DFT results

Compound; Symmetry; System; Method; Remark; γ_surf [J/m2]
Hg2P3Cl(0 0 1) surface; No. 15; film thickness 7.5 Å; PET-OMat-S+D3(BJ) (machine-learned potential); -; 0.82
YAlO3; R-3c; (11-20) surface, 10.6 Å film; PBEsol; doubtful: it includes the strain energy of another functional's geometry; 1.53